DFT results

## near-interface V_O, monoclinic ZrO2(001) on amorphous SiO2, 1.5 Å into the monoclinic ZrO2 layer from interface 1, 3-fold coordinated by Zr
DFT (r2SCAN) results
remark: one site in one model; includes a wider rearrangement of the stack; the same calculation in HSE06 missed its lab check
(+2/+1) charge transition level above the VBM of monoclinic ZrO2: 2.66 eV